Calculations on the reaction MoHCp(CO)3* → MoHCp(CO)2* + CO* on Mo(110) with optB88-vdW//rev-vdW-DF2 (remark: this method puts whole depositions too far uphill) yield a ΔrE for separately adsorbed species of -0.61 eV.
With PBE0-D3(BJ)//ωB97X-D3(BJ), we obtain for the gas-phase dissociation MgI → Mg + I (remark: not checked against measurements) an energy required to break the bond at T = 0 K of 2.06 eV.